Computed values

tetragonal ordered Sn0.25Si0.25Ge0.5 [P-4m2, No. 115] | MACE-MPA-0 (machine-learned potential) | volume 25.0 Å³ per atom
hexagonal Nb2RuN [P-6m2, No. 187] | HSEsol | volume 13.0 Å³ per atom
B4PAsSb2 [R3m] | hybrid DFT (HSE06) | volume 15.2 Å³ per atom
tetragonal Cu4BP [P4/mmm, No. 123] | DFT-PBEsol | volume 11.7 Å³ per atom